DFT results

gaseous Zr(MeCp)2, name: bis(methylcyclopentadienyl)zirconium by PBE0-D3(BJ)//ωB97X-D3(BJ) (remark: the singlet is spin-contaminated, so the true gap is probably about twice this) => S–T gap E<sub>singlet</sub> − E<sub>triplet</sub> (without ZPVE) 0.15 eV
gaseous IrO4⁻, triplet, anion of: iridium tetroxide by r²SCAN-D4//ωB97X-D3(BJ) (remark: the singlet is spin-contaminated, so the true gap is probably about twice this) => S–T gap E<sub>singlet</sub> − E<sub>triplet</sub> (without ZPVE) 0.23 eV
gaseous CrCp2, name: bis(cyclopentadienyl)chromium by r²SCAN-D4//ωB97X-D3(BJ) (remark: the singlet is spin-contaminated, so the true gap is probably about twice this) => S–T gap E<sub>singlet</sub> − E<sub>triplet</sub> (without ZPVE) 0.51 eV
gaseous PbMe⁻, triplet, anion of: methyllead by ωB97M-V//ωB97X-D3(BJ) (remark: the singlet is spin-contaminated, so the true gap is probably about twice this) => S–T gap E<sub>singlet</sub> − E<sub>triplet</sub> (without ZPVE) 0.17 eV
gaseous W(PF3)2, name: bis(trifluorophosphine)tungsten by PBE0-D3(BJ)//ωB97X-D3(BJ) (remark: the singlet is spin-contaminated, so the true gap may differ much) => S–T gap E<sub>singlet</sub> − E<sub>triplet</sub> (without ZPVE) 0.23 eV
gaseous Mo(O2CH)3⁺, triplet, cation of: tris(formato)molybdenum by PBE0-D3(BJ)//ωB97X-D3(BJ) (remark: the singlet is spin-contaminated, so the true gap is probably about twice this) => S–T gap E<sub>singlet</sub> − E<sub>triplet</sub> (without ZPVE) 0.39 eV
gaseous TaF(NH2)⁻, triplet, anion of: amidofluorotantalum by ωB97M-V//ωB97X-D3(BJ) (remark: the singlet is spin-contaminated, so the true gap is probably about twice this; a ground state's spin is unsure) => S–T gap E<sub>singlet</sub> − E<sub>triplet</sub> (without ZPVE) 0.33 eV
gaseous WO(OH)⁺, triplet, cation of: hydroxooxotungsten by ωB97M-V//ωB97X-D3(BJ) (remark: the singlet is spin-contaminated, so the true gap is probably about twice this) => S–T gap E<sub>singlet</sub> − E<sub>triplet</sub> (without ZPVE) 0.19 eV
gaseous Ti(C5Me5)(OMe), name: methoxo(pentamethylcyclopentadienyl)titanium by ωB97M-V//ωB97X-D3(BJ) (remark: the singlet is spin-contaminated, so the true gap is probably about twice this) => S–T gap E<sub>singlet</sub> − E<sub>triplet</sub> (without ZPVE) 0.29 eV
gaseous Cu(OH)(dmap)⁺, triplet, cation of: (1-dimethylamino-2-propoxo)(hydroxo)copper by r²SCAN-D4//ωB97X-D3(BJ) (remark: the singlet is spin-contaminated, so the true gap is probably about twice this; a ground state's spin is unsure; the ion is at best metastable) => S–T gap E<sub>singlet</sub> − E<sub>triplet</sub> (without ZPVE) 0.09 eV
gaseous ReCl5, name: rhenium pentachloride by ωB97M-V//ωB97X-D3(BJ) (remark: the singlet is spin-contaminated, so the true gap is probably about twice this) => S–T gap E<sub>singlet</sub> − E<sub>triplet</sub> (without ZPVE) 0.31 eV
gaseous MeCp⁺, triplet, cation of: methylcyclopentadienyl radical by PBE0-D3(BJ)//ωB97X-D3(BJ) (remark: the singlet is spin-contaminated, so the true gap may differ much; a ground state's spin is unsure) => S–T gap E<sub>singlet</sub> − E<sub>triplet</sub> (without ZPVE) 0.07 eV
gaseous V(O)Me, name: methyloxovanadium by PBE0-D3(BJ)//ωB97X-D3(BJ) (remark: the singlet is spin-contaminated, so the true gap is probably about twice this) => S–T gap E<sub>singlet</sub> − E<sub>triplet</sub> (without ZPVE) 0.36 eV
gaseous IrBr3, name: iridium tribromide by r²SCAN-D4//ωB97X-D3(BJ) => S–T gap E<sub>singlet</sub> − E<sub>triplet</sub> (without ZPVE) 0.31 eV, electronic energy of the S = 2 state relative to the S = 1 state 0.23 eV
gaseous MoCl5(NHMe2)⁻, triplet, anion of: pentachloro(dimethylamine)molybdenum by B2GP-PLYP-D3(BJ)//ωB97X-D3(BJ) (remark: the singlet is spin-contaminated, so the true gap is probably about twice this) => S–T gap E<sub>singlet</sub> − E<sub>triplet</sub> (without ZPVE) 0.37 eV
gaseous RuCp(CO)⁻, triplet, anion of: carbonyl(cyclopentadienyl)ruthenium by ωB97M-V//ωB97X-D3(BJ) (remark: the singlet is spin-contaminated, so the true gap is probably about twice this) => S–T gap E<sub>singlet</sub> − E<sub>triplet</sub> (without ZPVE) 0.18 eV
gaseous TaF(OH)⁻, triplet, anion of: fluoro(hydroxo)tantalum by B2GP-PLYP-D3(BJ)//ωB97X-D3(BJ) (remark: the singlet is spin-contaminated, so the true gap is probably about twice this; a ground state's spin is unsure) => S–T gap E<sub>singlet</sub> − E<sub>triplet</sub> (without ZPVE) 0.20 eV
gaseous ZrCp(OH), name: (cyclopentadienyl)(hydroxo)zirconium by ωB97M-V//ωB97X-D3(BJ) (remark: the singlet is spin-contaminated, so the true gap is probably about twice this) => S–T gap E<sub>singlet</sub> − E<sub>triplet</sub> (without ZPVE) 0.09 eV
gaseous Ni(OH)⁺, triplet, cation of: hydroxonickel by ωB97M-V//ωB97X-D3(BJ) (remark: the singlet is spin-contaminated, so the true gap is probably about twice this) => S–T gap E<sub>singlet</sub> − E<sub>triplet</sub> (without ZPVE) 0.50 eV
gaseous B(SiH3)2⁻, triplet, anion of: bis(silyl)boron by ωB97M-V//ωB97X-D3(BJ) (remark: the singlet is spin-contaminated, so the true gap is probably about twice this) => S–T gap E<sub>singlet</sub> − E<sub>triplet</sub> (without ZPVE) 0.41 eV
gaseous IrO3⁻, triplet, anion of: iridium trioxide by ωB97M-V//ωB97X-D3(BJ) (remark: the singlet is spin-contaminated, so the true gap is probably about twice this) => S–T gap E<sub>singlet</sub> − E<sub>triplet</sub> (without ZPVE) 0.38 eV
gaseous WO, name: tungsten monoxide by r²SCAN-D4//ωB97X-D3(BJ) (remark: the singlet is spin-contaminated, so the true gap is probably about twice this; a ground state's spin is unsure) => S–T gap E<sub>singlet</sub> − E<sub>triplet</sub> (without ZPVE) -0.03 eV
gaseous Ir(NH3)⁻, triplet, in loosely held pieces, anion of: ammineiridium by ωB97M-V//ωB97X-D3(BJ) (remark: the singlet is spin-contaminated, so the true gap is probably about twice this) => S–T gap E<sub>singlet</sub> − E<sub>triplet</sub> (without ZPVE) 0.45 eV
gaseous NiCl2(NMe3), name: dichloro(trimethylamine)nickel by B2GP-PLYP-D3(BJ)//ωB97X-D3(BJ) (remark: the singlet is spin-contaminated, so the true gap is probably about twice this) => S–T gap E<sub>singlet</sub> − E<sub>triplet</sub> (without ZPVE) 0.61 eV
gaseous MoCl5(AsH3)⁻, triplet, anion of: (arsine)pentachloromolybdenum by ωB97M-V//ωB97X-D3(BJ) (remark: the singlet is spin-contaminated, so the true gap is probably about twice this) => S–T gap E<sub>singlet</sub> − E<sub>triplet</sub> (without ZPVE) 0.35 eV
gaseous MoCl2Br⁺, triplet, cation of: bromodichloromolybdenum by PBE0-D3(BJ)//ωB97X-D3(BJ) (remark: the singlet is spin-contaminated, so the true gap is probably about twice this) => S–T gap E<sub>singlet</sub> − E<sub>triplet</sub> (without ZPVE) 0.28 eV
gaseous TiCl2(NEtMe)⁻, triplet, anion of: dichloro(ethylmethylamido)titanium by r²SCAN-D4//ωB97X-D3(BJ) (remark: the singlet is spin-contaminated, so the true gap may differ much) => S–T gap E<sub>singlet</sub> − E<sub>triplet</sub> (without ZPVE) 0.24 eV
gaseous SbO⁻, triplet, anion of: antimony monoxide by B2GP-PLYP-D3(BJ)//ωB97X-D3(BJ) (remark: the singlet is spin-contaminated, so the true gap is probably about twice this) => S–T gap E<sub>singlet</sub> − E<sub>triplet</sub> (without ZPVE) 0.22 eV
gaseous IrH, name: iridium monohydride by B2GP-PLYP-D3(BJ)//ωB97X-D3(BJ) (remark: the singlet is spin-contaminated, so the true gap is probably about twice this) => S–T gap E<sub>singlet</sub> − E<sub>triplet</sub> (without ZPVE) 0.26 eV
gaseous Bi(OtBu), name: (tert-butoxo)bismuth by B2GP-PLYP-D3(BJ)//ωB97X-D3(BJ) (remark: the singlet is spin-contaminated, so the true gap is probably about twice this) => S–T gap E<sub>singlet</sub> − E<sub>triplet</sub> (without ZPVE) 0.29 eV
gaseous Ti(OiPr)⁺, triplet, cation of: isopropoxotitanium by ωB97M-V//ωB97X-D3(BJ) (remark: the singlet is spin-contaminated, so the true gap is probably about twice this) => S–T gap E<sub>singlet</sub> − E<sub>triplet</sub> (without ZPVE) 0.36 eV
gaseous Ni(OAc)⁺, triplet, cation of: (acetato)nickel by ωB97M-V//ωB97X-D3(BJ) (remark: the singlet is spin-contaminated, so the true gap may differ much) => S–T gap E<sub>singlet</sub> − E<sub>triplet</sub> (without ZPVE) 0.25 eV